Within r2SCAN+D3(BJ), C6H2B2Cl2O4 [No. 2] (at a pressure of 1 GPa) (remark: doubtful: two programs disagree under rVV10) is found to have a ΔV/V_0 of -7.106 %. Within GGA-PBEsol, Co7Ni2Cu [No. 156] (at a pressure of 8 GPa) is found to have a ΔV/V_0 of -3.179 %. AgCu3Au3In [No. 187] (at a pressure of 9 GPa) was studied in r²SCAN, where its ΔV/V_0 equals -5.653 %. Within HSE, antimony sesquioxide (Sb2O3) [No. 186] (at a pressure of 12 GPa) is found to have a ΔV/V_0 of -8.546 %. Within HSE06+D3, Hf4SnS9Se [No. 156] (at a pressure of 8 GPa) is found to have a ΔV/V_0 of -15.69 %. Ta3Nb4C2N5 [R3m] (at 4 GPa) was studied in r²SCAN, where its ΔV/V_0 equals -1.241 %. Within HSE06+D3, W3S2Se2Te2 [No. 156] (at a pressure of 0.5 GPa) is found to have a ΔV/V_0 of -1.341 %. Within r2SCAN+D3(BJ), TaSn3S2Se6 [P3m1] (at 4.5 GPa) is found to have a ΔV/V_0 of -9.523 %. Within HSE06+D3, krypton (Kr) [No. 194] (at a pressure of 1 GPa) is found to have a ΔV/V_0 of -22.89 %. Within r²SCAN, Sr2Ag2PSb [No. 187] (at a pressure of 0.5 GPa) is found to have a ΔV/V_0 of -0.983 %. Within HSE06+D3, carbonyl sulphide (COS) [No. 160] (at a pressure of 1.5 GPa) is found to have a ΔV/V_0 of -16.43 %. CuPS3 [No. 136] (at a pressure of 1 GPa) was studied in HSE, where its ΔV/V_0 equals -3.926 %. Within HSE06+D3, GeI3 [R-3] (at 4 GPa) is found to have a ΔV/V_0 of -26.82 %. C6F8O4 [No. 2] (at a pressure of 1.5 GPa) was studied in rVV10, where its ΔV/V_0 equals -8.642 %. C5H5NO [No. 92] (at a pressure of 4 GPa) was studied in HSE06+D3, where its ΔV/V_0 equals -16.68 %. Ni9Al2Si [No. 123] (at a pressure of 6 GPa) was studied in r²SCAN, where its ΔV/V_0 equals -2.607 %. TeS [No. 1] (at a pressure of 1 GPa) was studied in GGA-PBEsol, where its ΔV/V_0 equals -3.743 %. Within r²SCAN, WCrO6 [No. 129] (at a pressure of 5 GPa) is found to have a ΔV/V_0 of -7.317 %. Within r²SCAN, Pb2NbTaO6 [P4/mmm] (at 4 GPa) is found to have a ΔV/V_0 of -1.913 %. MgZrTe2 [No. 194] (at a pressure of 1 GPa) was studied in HSE, where its ΔV/V_0 equals -1.377 %. Within r2SCAN+D3(BJ), ZnS2C2Se6F6 [No. 148] (at a pressure of 8 GPa) is found to have a ΔV/V_0 of -20.82 %. Within r2SCAN+D3(BJ), Hf2Ta2S5Se3 [P3m1] (at 3 GPa) is found to have a ΔV/V_0 of -6.329 %. Within GGA-PBEsol, CoPd4Zn [No. 123] (at a pressure of 3 GPa) is found to have a ΔV/V_0 of -1.489 %. carbon diselenide (CSe2) [No. 136] (at a pressure of 4 GPa) was studied in HSE06+D3, where its ΔV/V_0 equals -34.08 %.